Computed values

formula  symmetry  case  theory  hole conductivity effective mass (directional harmonic mean) [m0]  ΔE vs. the undeformed cell [meV/atom]  uniaxial stress σ (positive in tension) [GPa]
TiMg₂GeO₆  R3, #146  +0.8% strain applied along the [0001] axis  PBEsol  1.489  0.409  1.930